DFT results

At the HSE06 on r²SCAN geometries level, an O atom (bonded to 1 In and 2 Ga at 1.87 to 2.09 Å) in InGaZnO$_{4}$ in a low-density amorphous state at 5.24 g/cm³ (no defects, quench #3) (remark: such values missed their lab check; a learned potential made the glass) shows a ¹⁷O C_Q of 4.93 MHz.